* bare CoSi2(111) slab whose topmost trilayer is Si–Co–Si, surface Co atom (bonded to 6 Si, and to C and Al of the adsorbate; level with the adsorbate-free surface's top heavy atom) beside intact adsorbed AlEt3, coverage 0.91 per nm²: RPBE ΔSCF on r²SCAN+rVV10 geometries (remark: its lab check passed, but had no case like this; its calibration, in a metal, may not carry over; at best metastable, as a reacted form is lower) EB(Co 2p3/2) (EF = 0, calibrated to one experimental line) 778.49 eV
* clean Co(0001), surface Co atom (bonded to 9 Co, and to 2 F of the adsorbate; 0.2 Å above the adsorbate-free surface's top heavy atom) beside reacted NF3 (split into N (on Co) and 3 × F (on Co)), coverage 1.19 per nm²: RPBE ΔSCF on r²SCAN+rVV10 geometries (remark: its lab check passed, but had no case like this; its calibration, in a metal, may not carry over; other products may be lower; about the mean of a spin-split line) EB(Co 2p3/2) (EF = 0, calibrated to one experimental line) 778.00 eV